Simulation summary

At the r²SCAN ΔSCF on r²SCAN+rVV10 geometries level, a surface Ir atom (bonded to 9 Ir, and to Ge of the adsorbate; 0.1 Å above the adsorbate-free surface's top heavy atom) beside reacted GeCl4 (split into Cl3Ge (on Ir) and Cl (on Ir)) on bare Ir(111) slab (0.98 nm⁻² coverage) (remark: its lab check passed, but had no case like this; other products may be lower) shows an Ir 4f7/2 binding energy (referenced to the Fermi level, calibrated to one measured line) of 60.64 eV, an Ir 4f7/2 chemical shift referenced to the substrate's own Ir 4f7/2 line of -0.17 eV, an Ir 4f7/2 BE shift from the substrate line (initial-state part only) of -0.35 eV and a final-state relaxation term in BE(Ir 4f7/2) − BE(substrate Ir 4f7/2) of 0.18 eV.